{"formula": "O₂(ads) → 2 O(ads) on the Ir(211) surface with a preadsorbed MeCp coverage of 1.6 nm⁻²", "case": "supercell area of 1.82 nm²", "xc": "r²SCAN+rVV10//rev-vdW-DF2", "remark": "not checked against measurements; an adsorbed state may be short-lived", "energy change of the surface reaction, each species adsorbed on its own [eV]": -2.82}
{"formula": "N-adsorbed NiSi(010) (7.1 atoms/nm² on the bare surface, Pnma setting with b shortest)", "case": "reaction 1/2 N2(g) → N(surface), 1.13 nm² supercell", "xc": "r²SCAN+rVV10", "remark": "not checked against measurements; a rebuilt layer, which a real surface needn't reach; the starting surface has a lower form", "mean ΔE_rxn from zero up to this coverage [eV]": -1.21, "mean reaction energy between 3.5 nm⁻² and this coverage [eV]": -1.18}
{"formula": "surface-fluorinated monoclinic ZrO₂(1̄11) (F coverage: 18.0 atoms/nm²)", "case": "reaction Zr(CH3)* + F* + CH4(g) → Zr(CH3)2* + HF(g) at a top Zr atom (originally bonded to 6 F; already out on the surface, 6.4 Å from its lattice site), for a reconstructed variant of the surface, lateral cell area 1.33 nm²", "xc": "rev-vdW-DF2//r²SCAN+rVV10", "remark": "not checked against measurements; includes a rearrangement of the surface; the surface has many rebuilt forms, and lower ones may exist; the surface is metastable, as it has a lower form", "energy change on ligand uptake [eV]": 2.45}
{"formula": "layered hexagonal (held flat) Al0.75Sc0.25N with P on 4.17% of the anion sites", "case": "stress-free, one quasi-random Al36Sc12P2N46 cell", "xc": "r²SCAN+rVV10", "remark": "the same calculation in HSE06 missed its lab check", "calculated band gap Eg (counting any defect levels) [eV]": 1.7}
{"formula": "amorphous In-Zn oxide (In:Zn = 1:3)", "case": "O atom (neighbours Zn at 1.91 Å (which has 4 O), Zn at 1.93 Å (4 O), Zn at 1.93 Å (4 O), Zn at 2.46 Å (5 O); 3.02 Å from the defect) at interstitial H (charge -1; as H on metal; nearest metals Zn at 1.6 Å, Zn at 1.7 Å, Zn at 2.8 Å, Zn at 3.1 Å and Zn at 3.2 Å)", "xc": "HSE06 on r²SCAN geometries", "remark": "such values missed their lab check; a learned potential made the glass; usually not the lowest form at this charge; includes a lasting rearrangement of the glass", "¹⁷O QCC (C_Q) [MHz]": 2.03, "asymmetry ηQ of the quadrupole coupling tensor": 0.81}
{"formula": "(101) face of α-cristobalite SiO₂ carrying 4.9 NH₂ per nm²", "case": "etch step (*O)3Si(NH2) + HF(g) + HF(g) → (*O)2SiF(NH2) + *OH + HF(g) (HF breaking the Si-O back bond, with a second HF as the proton's relay), cell area 1.63 nm²", "xc": "r²SCAN+rVV10", "remark": "this method missed its lab check on barriers; a higher saddle may lie on the way; the surface is metastable, as it has a lower form", "forward barrier from the adsorbed state [eV]": 1.49, "ΔETS vs. isolated reactants [eV]": -0.04, "Ea,rev (from adsorbed products) [eV]": 0.27}
{"formula": "AbBcBbA BcCaCcB → AbBcBbA CaAbAaC interlayer slide in parallel bilayer MoSi₂N₄", "case": "P⊥ = 1 GPa, sites bottom → top, anions uppercase", "xc": "rev-vdW-DF2", "remark": "not checked against measurements", "EDW (shear wall, FK model) [eV/nm]": 1.732, "tensile domain-wall energy per unit length in the FK model [eV/nm]": 2.902, "tensile domain-wall width w from the Frenkel-Kontorova (FK) model [nm]": 10.73}
{"formula": "gas-phase dissociative ionization e⁻ + VH(NHMe)3 → V(NHMe)3 + H⁺ + 2 e⁻", "xc": "CCSD(T)//ωB97X-D3(BJ)", "remark": "not checked against measurements; some of this molecule's thresholds have a large triples correction", "thermodynamic energy threshold E_thr at 0 K [eV]": 16.19}
{"formula": "amorphous-state AlOF", "case": "ligand transfer F* + SiBr4 → Br* + SiFBr3, which hands Br to a top Al atom (originally bonded to 4 F and 2 O), 1.39 nm² supercell", "xc": "HSE06-D3(BJ)//r²SCAN+rVV10", "remark": "not checked against measurements; one site of one small amorphous model; the starting site has a lower form", "E_ads before reaction (negative = bound) [eV]": -0.77, "energy change of reaction, separated reactants to products after desorption [eV]": -0.24, "E(adsorbed products) − E(separated reactants) [eV]": -0.10}
{"formula": "w-aluminum nitride", "case": "Sb_N, net spin moment: 0 μB for charge +4, 1 μB for charge +3, metastable defect configuration for charge +3", "xc": "r2SCAN", "remark": "one charge is never the lowest (negative U); the spin is unsure; an unsure charge correction; one charge would lose its carrier to a band; this method missed its lab check", "(+3/+4) CTL above the VBM [eV]": -0.14, "(+3/+4) CTL below the CBM [eV]": 5.05}
{"formula": "elementary step MoNBr₂* → MoBr₂* + N* over Mo/N-terminated β-Mo₂N(001)", "xc": "r²SCAN+rVV10//rev-vdW-DF2", "remark": "the same calculation in rev-vdW-DF2 missed its lab check; a lower path, on which other bonds change too, may exist; a much lower path may exist", "activation energy from the adsorbed reactant [eV]": 1.31}
{"formula": "amorphous oxide of Ga and Zn in the atomic ratio 1:2", "case": "O atom (bonded to 2 Ga and 1 Zn; 2.78 Å from the defect) at an O vacancy holding one H (charge +1; as H on metal; the missing O was bonded to 1 Ga and 3 Zn; nearest metals Zn at 1.8 Å, Zn at 1.9 Å, Zn at 2.8 Å, Ga at 3.0 Å and Zn at 3.2 Å)", "xc": "HSE06 on r²SCAN geometries", "remark": "such values missed their lab check; a learned potential made the glass; includes a lasting rearrangement of the glass", "¹⁷O QCC (C_Q) [MHz]": 5.44}
{"formula": "aqueous Si-O bond cleavage by H₃PO₄ in the silylated oxide or low-k film cluster model Si(CH₂Cl)(CH₃)₂-OSiH₃", "case": "microsolvated by 3 additional H2O, c(etchant) = 1 mol/L, direct path without an adduct", "xc": "ωB97M-V/SMD//B3LYP-D4", "remark": "this method missed its lab check", "Eel(reactant complex) − Eel(separated reactants) [kJ/mol]": -28.9, "electronic energy of the transition state relative to the separated reactants (Si-O forms, Si-O breaks and 3 H transfers) [kJ/mol]": 39.6, "ΔE_elec of the product complex vs. separated reactants [kJ/mol]": -41.6}
{"formula": "reaction Si₃H₈* → SiH₃SiH₂SiH₂* + H* on Si-terminated tetragonal MoSi₂(112) precovered with 1.8 C₆H₆ per nm²", "case": "supercell area of 1.65 nm²", "xc": "rev-vdW-DF2", "remark": "this method missed its lab check on clean surfaces' barriers; an adsorbed state may be short-lived", "Ea,rev (from separately adsorbed products) [eV]": 1.42}
{"formula": "β-Si3N4(0001) with 6.0 NH2 and 6.0 NH per nm²", "case": "reaction N-H* + N-B(NH2)2* → (N)2B(NH2)* + NH3 (condensation; following N-H* + BCl3 → N-BCl2* + HCl and then N-BCl2* + NH3 → N-BCl(NH2)* + HCl and then N-BCl(NH2)* + NH3 → N-B(NH2)2* + HCl; the grafted B is bonded to one NH of the surface), 1.50 nm² cell", "xc": "r²SCAN+rVV10", "remark": "the saddle covers only part of the step; charges from the smooth valence density", "Bader charge on the reacting H atom in the transition state [e]": 0.53, "Bader charge on the reacting B atom in the transition state [e]": 2.25}
{"formula": "zinc-blende SiGe", "case": "Co_Si, an ordered alloy, charge -2, spin 3/2, about Td symmetry, nucleus: Si with 4 Ge at 2.39 to 2.41 Å, 3.92 Å from the atom with the most spin, mean of 12 alike", "xc": "r²SCAN on HSE06 geometries", "spin density integrated over the atom's Voronoi cell [electrons]": 0.021}
{"formula": "beta-Ga2O3", "sg": "C2/m", "case": "Ca on Ga's site next to a vacancy of O, on the Ga site with 4 O neighbours at a mean 1.84 Å and the O site with 3 Ga neighbours at a mean 1.91 Å, net spin 1 μB at charge +2 and 0 μB at charge +1, in a metastable form at charge +1", "xc": "DD-r²SCAN", "total mass-weighted distortion ΔQ (+2/+1) [amu^½ Å]": 2.91, "peak atomic displacement for the +2/+1 charge-state pair [Å]": 0.23}
{"formula": "adsorbate-free W (110) facet", "case": "Si atom (in C5H13O2Si; bonded to 2 O and C, and to W of the surface) of reacted Si(nPr)(OMe)3 (split into C5H13O2Si (on W) and CH3O (on W)), areal coverage of 0.67 per square nanometer", "xc": "PBEsol ΔSCF on r²SCAN+rVV10 geometries", "remark": "its lab check passed, but had no case like this; other products may be lower", "Si 2p3/2 binding energy (referenced to the Fermi level, calibrated to one measured line) [eV]": 100.84}
{"formula": "the reaction Ru(EtCp)(dmpd)* + O* → Ru(EtCp)* + CH3C(CH2)CHC(CH3)CH2O* on Ru(0001) precovered with 7.5 O per nm²", "case": "1.59 nm² cell, dmpd: 2,4-dimethylpentadienyl", "xc": "RPBE//rev-vdW-DF2", "remark": "the barrier may be too low, as DFT didn't follow the whole path; the path may rise further; only an estimate, as no saddle converged", "Ea relative to separately adsorbed reactants [eV]": 3.14}
{"formula": "RuO₄ on rutile-phase SnO₂(110) bearing 4.7 singly coordinated OH and 4.7 bridging OH per nm²", "case": "undissociated, 0.78 molecules/nm²", "xc": "rev-vdW-DF2//r²SCAN+rVV10", "remark": "not checked against measurements; depends on the slab's thickness", "E_ads (negative for stable adsorption) [eV]": -0.34}
{"formula": "HF₂⁻-mediated W–O bond scission in the WO₃ model cluster WO₂(OH)-OWO₂OH in water", "case": "explicit solvation by 3 extra H2O, etchant conc. 1 M, alternate mechanism to the lowest found, via initial addition of the new ligand to the metal", "xc": "ωB97M-V/C-PCM//B3LYP-D4", "remark": "this method missed its lab check; the metal has fewer neighbors than in many solids, so may react far more easily than its film; the metal may hold too few waters; ωB97M-V's barriers on metals are below measured ones; forms with a further bridge, which can be much lower, were left out", "effective activation Gibbs energy at 25 °C (maximum rise above the lowest preceding minimum, reactants included) [kJ/mol]": 71.5}
{"formula": "the reaction HCHO* → HCO* + H* on Mo(110) precovered with 3.6 PF3 per nm²", "case": "1.12 nm² cell", "xc": "harmonic transition-state theory on r²SCAN+rVV10//rev-vdW-DF2", "remark": "the same calculation in rev-vdW-DF2 missed its lab check on clean surfaces' barriers; any barrier to entering the layer is left out", "log10 of the unblocked reaction probability per gas-surface encounter at 300 °C (no blocking by the layer)": 0.0}
{"formula": "Ge atom inserted into amorphous AlN", "case": "cell average, taking the minimum-energy configuration from each cell", "xc": "PBEsol on r²SCAN geometries", "remark": "not checked against measurements; a learned potential made the glass; a charge between them is left out, as it didn't stay on the guest; inside a band", "(+2/+4) CTL above the VBM [eV]": -0.09}
{"formula": "gas-phase formation of HfHI₃ and GeH₃I from HfI₄ and GeH₄ via ligand exchange", "xc": "ωB97M-V//ωB97X-D3(BJ)", "remark": "not checked against measurements", "activation enthalpy at 298 K relative to the separated reactants on the singlet surface [kJ/mol]": 122.2}
{"formula": "amorphous Ga-Zn oxide (Ga:Zn = 2:1)", "case": "Ga atom (bonded to 4 O; 3.12 Å from the defect) at an O vacancy holding one H (charge +1; as H on metal; the missing O was bonded to 2 Ga and 1 Zn; nearest metals Ga at 1.6 Å, Zn at 2.4 Å, Ga at 2.4 Å, Ga at 3.1 Å and Ga at 3.1 Å)", "xc": "LAK on r²SCAN geometries", "remark": "such values missed their lab check; a learned potential made the glass; the sign means little, as η is near 1", "gallium-71 quadrupolar coupling C_Q [MHz]": -11.8}
{"formula": "monoclinic Hf₀.₅Zr₀.₅O₂ (P21/c) with Sr on 3.12% of its metal sites, 1.56% of its O sites vacant as charge compensation and an extra 1.56% vacant without it", "case": "zero external stress, random alloy modelled by one Zr₁₆Hf₁₅SrO₆₂ SQS", "xc": "r²SCAN+rVV10", "effective coordination number (ECN) of O": 3.4, "average bond length of O [Å]": 2.133}
{"formula": "cubic aluminum", "sg": "Fm3̄m", "case": "substitutional Cu-Ti pair (both on Al sites), 108-site supercell, pair separation 2.91 Å, lattice-site separation 2.82 Å, 4 common host neighbors", "xc": "PBEsol on rescaled r²SCAN geometries", "remark": "the same calculation in r2SCAN missed its lab check on indium's pairs in Cu and Ag; may not be converged with the k-mesh", "binding energy (positive for attraction) [eV]": -0.051}
{"formula": "wurtzite GaN", "sg": "P63mc", "case": "Zn on Ga's site next to Zn on Ga's site, charge 0, spin 1, about Cs symmetry, nucleus: Ga with 4 N at 1.92 to 1.97 Å, 3.3 Å from the atom with the most spin", "xc": "PBEsol on HSE06 geometries", "remark": "probably depends on the cell's size; the isotropic part lacks core polarization", "isotropic hyperfine parameter a(⁶⁹Ga) [MHz]": -13.0, "⁶⁹Ga anisotropic hyperfine parameter b (A∥ = a + 2b) [MHz]": 0.91}
{"formula": "the gas-phase reaction CuCp(PF3) → CuCp + PF3", "xc": "ωB97M-V//PBE0-D3(BJ)", "remark": "this method missed its lab check; unsure, as CCSD(T) disagrees", "ΔG_rxn at 700 K and 1 bar [kJ/mol]": 49}
{"formula": "rhombohedral LaAlO3", "sg": "R-3c", "case": "vacancy of O next to a vacancy of O, charge 0, atom: Al with 4 O at 1.90 to 1.91 Å, 1.9 Å from the defect", "xc": "PBEsol ΔSCF on r²SCAN geometries", "remark": "such values missed their lab check, which had only other elements", "Al 2p core-electron binding energy shift (ΔCEBE) relative to the pristine lattice [eV]": -0.88}
{"formula": "bilayer of GaSe-type Ga2SSe (Se-Ga-Ga-S from the bottom) on ZrS2 in AbC BaaB stacking", "case": "anion positions in capital letters, lowest plane first, strained to remove the lattice mismatch", "xc": "r²SCAN+rVV10", "remark": "not checked against measurements", "energy relative to AbC AccA stacking [meV per unit cell]": 14.45, "vdW gap d_vdW (atomic plane to atomic plane) [Å]": 3.229, "electrostatic potential of the top vacuum region relative to the bottom one [mV]": -208.3, "rigid-layer shear mode frequency [1/cm]": 12.7, "rigid-layer compressional mode frequency [1/cm]": 31.6, "transferred electron density Δn (bottom layer → top layer) [×10¹² cm⁻²]": -0.45}
{"formula": "reaction TiCpCl3* → TiCl3* + (Cp)* on Al-terminated Al3Ti(110) precovered with 5.0 C2H5 per nm²", "case": "supercell area of 1.4 nm²", "xc": "harmonic transition-state theory on rev-vdW-DF2", "remark": "this method missed its lab check on clean surfaces' barriers; the program warned about an electronic state; the layer rearranges into a higher form than its reference, and a lower one may exist; a lower path, on which other bonds change too, may exist; may be too fast, as any rise to the separated fragments isn't counted", "200 °C forward rate constant, log10(k/s⁻¹)": -25.6, "300 °C forward rate constant, log10(k/s⁻¹)": -18.8, "400 °C forward rate constant, log10(k/s⁻¹)": -13.9, "log10 of the unblocked reaction probability per gas-surface encounter at 300 °C (no blocking by the layer)": -32.4}